- bare w-ZnO(10-10), surface Zn atom (bonded to 3 O, and to Cl of the adsorbate; 0.1 Å above the adsorbate-free surface's top heavy atom; one of 4 alike) beside the adsorbed product of the step HfCl3* → HfCl2* + Cl* (earlier: HfCl4 dissociates at its bond to Cl), coverage 0.75 per nm²: PBEsol ΔSCF on r2SCAN+rVV10 geometries (remark: its lab check passed, but had no case like this; the product may have lower forms) Zn 2p3/2 binding energy shift relative to the substrate peak 0.63 eV
- amorphous InGaZnO4 with a surface OH density of 6.9 nm⁻², surface Zn atom (bonded to 3 O, and to Cl of the adsorbate; 3.4 Å below the adsorbate-free surface's top heavy atom) beside intact adsorbed BCl3, coverage 0.86 per nm²: r2SCAN ΔSCF on r2SCAN+rVV10 geometries (remark: its lab check passed, but had no case like this; one small patch, and a learned potential made the glass; the surface is metastable, as it has a lower form; a bond of the surface opens) Zn 2p3/2 binding energy shift relative to the substrate peak 0.49 eV, initial-state contribution to the substrate-referenced zinc 2p3/2 binding-energy shift 0.48 eV, final-state (screening) contribution to the Zn 2p3/2 binding energy shift from the substrate line 0.01 eV